Computed values

Calculations on a Ga atom (bonded to 5 O at 1.87 to 2.09 Å) in amorphous InGaZnO4 cooled from the melt at 3 K/ps (defect-free, quenched sample 3) with r2SCAN (remark: such values missed their lab check; a learned potential made the glass) yield a ⁷¹Ga quadrupolar coupling constant C_Q of -7.5 MHz and an electric field gradient asymmetry parameter of 0.75.